DFT results

[r²SCAN] CsHg2 (No. 74), r2SCAN-optimized geometry with lattice parameters a < b < c: ballistic-limit conductance per cross-sectional area, current crossing the (111) plane = 0.270 ×10¹⁵ S/m²
[LAK] Y3Rh2Si3 (No. 63), r2SCAN-optimized geometry with lattice parameters a < b < c: ballistic-limit conductance per cross-sectional area, current crossing the (001) plane = 0.196 ×10¹⁵ S/m², ballistic-limit conductance per cross-sectional area, current crossing the (100) plane = 0.326 ×10¹⁵ S/m², ballistic-limit conductance per cross-sectional area, current crossing the (010) plane = 0.224 ×10¹⁵ S/m², ballistic-limit conductance per cross-sectional area, current crossing the (110) plane = 0.318 ×10¹⁵ S/m², ballistic-limit conductance per cross-sectional area, current crossing the (101) plane = 0.323 ×10¹⁵ S/m², ballistic-limit conductance per cross-sectional area, current crossing the (011) plane = 0.227 ×10¹⁵ S/m²
[PBEsol] YAuSn (No. 186), DFT-r2SCAN optimised crystal structure: ballistic-limit conductance per cross-sectional area, current crossing the (0001) plane = 0.0639 ×10¹⁵ S/m², ballistic-limit conductance per cross-sectional area, current crossing the (10-10) plane = 0.0918 ×10¹⁵ S/m², ballistic-limit conductance per cross-sectional area, current crossing the (11-20) plane = 0.0952 ×10¹⁵ S/m², ballistic-limit conductance per cross-sectional area, current crossing the (10-11) plane = 0.0881 ×10¹⁵ S/m²
[r²SCAN] CrB-type VB (Cmcm) (remark: not checked against measurements): ballistic-limit conductance per cross-sectional area, current crossing the (111) plane = 0.542 ×10¹⁵ S/m², ballistic conductance per area, mean over all planes = 0.561 ×10¹⁵ S/m²
[PBEsol] Y3Pd4 (No. 148), DFT-r2SCAN optimised crystal structure: ballistic-limit conductance per cross-sectional area, current crossing the (0001) plane = 0.324 ×10¹⁵ S/m², ballistic-limit conductance per cross-sectional area, current crossing the (10-10) plane = 0.285 ×10¹⁵ S/m², ballistic-limit conductance per cross-sectional area, current crossing the (11-20) plane = 0.285 ×10¹⁵ S/m², ballistic-limit conductance per cross-sectional area, current crossing the (10-11) plane = 0.314 ×10¹⁵ S/m²
[HSE06] YVB4 (Pbam), r2SCAN structure, axes c < a < b: ballistic-limit conductance per cross-sectional area, current crossing the (001) plane = 0.197 ×10¹⁵ S/m², ballistic-limit conductance per cross-sectional area, current crossing the (100) plane = 0.114 ×10¹⁵ S/m², ballistic-limit conductance per cross-sectional area, current crossing the (010) plane = 0.135 ×10¹⁵ S/m², ballistic-limit conductance per cross-sectional area, current crossing the (110) plane = 0.120 ×10¹⁵ S/m², ballistic-limit conductance per cross-sectional area, current crossing the (101) plane = 0.182 ×10¹⁵ S/m², ballistic-limit conductance per cross-sectional area, current crossing the (011) plane = 0.193 ×10¹⁵ S/m²
[r2SCAN with spin–orbit coupling] BaAg5 (P6/mmm), r2SCAN structure: ballistic-limit conductance per cross-sectional area, current crossing the (0001) plane = 0.671 ×10¹⁵ S/m², ballistic-limit conductance per cross-sectional area, current crossing the (10-10) plane = 0.383 ×10¹⁵ S/m², ballistic-limit conductance per cross-sectional area, current crossing the (11-20) plane = 0.404 ×10¹⁵ S/m², ballistic-limit conductance per cross-sectional area, current crossing the (10-11) plane = 0.585 ×10¹⁵ S/m²
[PBEsol] Cu2Al3 (No. 164), DFT-r2SCAN optimised crystal structure: ballistic-limit conductance per cross-sectional area, current crossing the (0001) plane = 0.574 ×10¹⁵ S/m², ballistic-limit conductance per cross-sectional area, current crossing the (10-10) plane = 0.592 ×10¹⁵ S/m², ballistic-limit conductance per cross-sectional area, current crossing the (11-20) plane = 0.589 ×10¹⁵ S/m², ballistic-limit conductance per cross-sectional area, current crossing the (10-11) plane = 0.588 ×10¹⁵ S/m²
[r2SCAN with spin–orbit coupling] SrZnSb2 (No. 62), r2SCAN-relaxed structure, b < c < a (remark: without dispersion, so weakly bound layers or chains may lie too far apart; its Fermi surface is small, so slight doping could change this greatly): ballistic-limit conductance per cross-sectional area, current crossing the (111) plane = 0.0150 ×10¹⁵ S/m²
[r2SCAN with spin–orbit coupling] Ni2ZnGe (Fm-3m) (remark: not checked against measurements): ballistic-limit conductance per cross-sectional area, current crossing the (001) plane = 1.05 ×10¹⁵ S/m², ballistic-limit conductance per cross-sectional area, current crossing the (110) plane = 1.04 ×10¹⁵ S/m², ballistic-limit conductance per cross-sectional area, current crossing the (111) plane = 1.05 ×10¹⁵ S/m², ballistic conductance per area, mean over all planes = 1.04 ×10¹⁵ S/m²
[r2SCAN with spin–orbit coupling] HfBe2 (No. 191) (remark: not checked against measurements; the lattice has imaginary phonons at 295 K in one or more functionals): ballistic-limit conductance per cross-sectional area, current crossing the (0001) plane = 0.932 ×10¹⁵ S/m², ballistic-limit conductance per cross-sectional area, current crossing the (10-10) plane = 0.724 ×10¹⁵ S/m², ballistic-limit conductance per cross-sectional area, current crossing the (11-20) plane = 0.735 ×10¹⁵ S/m², ballistic-limit conductance per cross-sectional area, current crossing the (10-11) plane = 0.885 ×10¹⁵ S/m², ballistic conductance per area, mean over all planes = 0.825 ×10¹⁵ S/m²
[RPBE] B2 AuCd (remark: not checked against measurements; the lattice has imaginary phonons at 295 K in one or more functionals): ballistic-limit conductance per cross-sectional area, current crossing the (001) plane = 0.793 ×10¹⁵ S/m², ballistic-limit conductance per cross-sectional area, current crossing the (110) plane = 0.773 ×10¹⁵ S/m², ballistic-limit conductance per cross-sectional area, current crossing the (111) plane = 0.803 ×10¹⁵ S/m², ballistic conductance per area, mean over all planes = 0.784 ×10¹⁵ S/m²
[r²SCAN] BaAu2In2 (Pnma), r2SCAN structure, axes b < a < c: ballistic-limit conductance per cross-sectional area, current crossing the (001) plane = 0.291 ×10¹⁵ S/m², ballistic-limit conductance per cross-sectional area, current crossing the (100) plane = 0.327 ×10¹⁵ S/m², ballistic-limit conductance per cross-sectional area, current crossing the (010) plane = 0.471 ×10¹⁵ S/m², ballistic-limit conductance per cross-sectional area, current crossing the (110) plane = 0.454 ×10¹⁵ S/m², ballistic-limit conductance per cross-sectional area, current crossing the (101) plane = 0.326 ×10¹⁵ S/m², ballistic-limit conductance per cross-sectional area, current crossing the (011) plane = 0.455 ×10¹⁵ S/m²
[TASK] theta-CuAl2 (I4/mcm) (remark: not checked against measurements): ballistic-limit conductance per cross-sectional area, current crossing the (001) plane = 1.02 ×10¹⁵ S/m², ballistic-limit conductance per cross-sectional area, current crossing the (100) plane = 0.864 ×10¹⁵ S/m², ballistic-limit conductance per cross-sectional area, current crossing the (110) plane = 0.833 ×10¹⁵ S/m², ballistic-limit conductance per cross-sectional area, current crossing the (101) plane = 0.908 ×10¹⁵ S/m², ballistic-limit conductance per cross-sectional area, current crossing the (111) plane = 0.903 ×10¹⁵ S/m², ballistic conductance per area, mean over all planes = 0.893 ×10¹⁵ S/m²
[r²SCAN] pyrite-type nickel diphosphide, DFT-r2SCAN optimised crystal structure (remark: its Fermi surface is small, so slight doping could change this greatly; it has a gap, or nearly one, in some functional, so may be no metal): ballistic-limit conductance per cross-sectional area, current crossing the (001) plane = 0.0351 ×10¹⁵ S/m², ballistic-limit conductance per cross-sectional area, current crossing the (110) plane = 0.0352 ×10¹⁵ S/m², ballistic-limit conductance per cross-sectional area, current crossing the (111) plane = 0.0352 ×10¹⁵ S/m²
[LAK] Y3Ni4B4C3 (I4/mmm), r2SCAN structure: ballistic-limit conductance per cross-sectional area, current crossing the (001) plane = 0.276 ×10¹⁵ S/m², ballistic-limit conductance per cross-sectional area, current crossing the (100) plane = 0.362 ×10¹⁵ S/m², ballistic-limit conductance per cross-sectional area, current crossing the (110) plane = 0.394 ×10¹⁵ S/m², ballistic-limit conductance per cross-sectional area, current crossing the (101) plane = 0.361 ×10¹⁵ S/m², ballistic-limit conductance per cross-sectional area, current crossing the (111) plane = 0.393 ×10¹⁵ S/m²